With DD-r2SCANH, we obtain for Na2LiAlF6 [Fm-3m] a DD-r2SCANH minimum direct gap minus fundamental gap of 0.00 eV.
Calculations on HfCaN2 [P63/mmc, hexagonal] with DD-r2SCANH with spin-orbit coupling yield a DD-r2SCANH minimum direct gap minus fundamental gap of 0.53 eV.